{"formula": "Zr4MgO9", "sg": "I-4", "xc": "DFT-r2SCAN", "V/N [A^3/atom]": 11.5}
{"formula": "Ti4Ag3S8", "sg": "R3m", "xc": "DFT-r2SCAN", "V/N [A^3/atom]": 19.4}
{"formula": "Y2Mo3O12", "sg": "C2/c", "xc": "DFT-r2SCAN", "incompressibility [GPa]": 79}
{"formula": "Cu2Cd5GaS8", "sg": "P-42m", "xc": "DFT-r2SCAN", "D_calc [g/cm³]": 4.68, "decomposition energy (negative if stable) [meV atom⁻¹]": 57, "cohesion energy [eV atom⁻¹]": 3.14, "DOS at the Fermi level [per eV per atom]": 0.37}
{"formula": "Li2NH3Te", "sg": "P3m1", "xc": "G0W0@r2SCAN", "computed Eg^G₀W₀ [eV]": 4.53}
{"formula": "Co7Ge2", "sg": "Cmcm", "case": "(001) surface plane", "xc": "RPBE", "remark": "on (001), O next to Ge, H to Co", "activation barrier Ea for dissociating gaseous H2O on the surface, calculated with the RPBE functional [eV]": 1.55, "ETS for H2O dissociation in RPBE [eV]": 1.55, "dissociative chemisorption energy of H2O with fragments on neighbouring sites at the RPBE level [eV]": 0.98}
{"formula": "Cu4S3", "sg": "P63/m", "case": "(10-10) surface", "xc": "DFT-PBEsol", "surface energy σ [J m⁻²]": 0.38}
{"formula": "Nb8Al7MnO31F", "sg": "Pm", "xc": "DFT-r2SCAN", "formation enthalpy [eV atom⁻¹]": -3.03}
{"formula": "Ta2HfC2", "sg": "R-3m", "case": "(01-18) surface plane", "xc": "DFT-r2SCAN", "surface energy σ [J m⁻²]": 2.69}
{"formula": "GaPdBa2", "sg": "P21/m", "case": "(101) surface plane", "xc": "DFT-r2SCAN", "E_vac − EF [eV]": 2.37}
{"formula": "BaZnAl4Si2", "sg": "P4/mmm", "xc": "DFT-PBEsol", "magnetization M [μB per atom]": 0.00}
{"formula": "Zn2HgS3", "sg": "Fdd2", "xc": "derived from HSE06, and from the study of doping limits (r2SCAN, against HSE06's band edges)", "energy span from the hole-doping limit to the electron-doping limit [eV]": 2.09}
{"formula": "Zr2CuN2S2", "sg": "P2/m", "xc": "DFT-PBEsol", "modulus of rigidity [GPa]": 42, "E [GPa]": 113}
{"formula": "GaZn2PN4", "sg": "I-4", "case": "lithium dopant on a zinc site", "xc": "r2SCAN, against HSE06's band edges", "energy separation between the deepest defect level and the nearest band edge [eV]": 0.54, "acceptor CTL w.r.t. VBM [eV]": 0.54}
{"formula": "α-gallium(III) oxide", "sg": "R-3c", "case": "(0001) surface plane", "xc": "DFT-r2SCAN", "VBM depth below vacuum [eV]": 7.01}
{"formula": "BeCN2", "sg": "Cmc21", "xc": "DFT-HSE06", "computed Eg [eV]": 1.97}
{"formula": "W5B2C3", "sg": "P-6m2", "xc": "DFT-r2SCAN", "magnetization M [μB per atom]": 0.00}
{"formula": "YIr3", "sg": "P63/mmc", "xc": "DFT-r2SCAN", "formation enthalpy [eV atom⁻¹]": -0.66}
{"formula": "In2CsTe4", "sg": "P-1", "xc": "r2SCAN+rVV10", "V/N [A^3/atom]": 45.3}
{"formula": "cadmium orthoborate", "sg": "R-3c", "xc": "DFT-HSE06", "computed Eg [eV]": 3.30}
{"formula": "B2 HgLi", "xc": "DFT-r2SCAN", "magnetization M [μB per atom]": 0.00}
{"formula": "Pt3Ge", "sg": "I4/mcm", "case": "(101) surface", "xc": "DFT-r2SCAN", "surface energy σ [J m⁻²]": 0.37}
{"formula": "Tb3Pd3Ga8", "sg": "Imm2", "case": "(100) surface", "xc": "DFT-r2SCAN", "E_vac − EF [eV]": 4.13}
{"formula": "MgSmSb", "sg": "I4/mmm", "xc": "DFT-r2SCAN", "V/N [A^3/atom]": 25.9}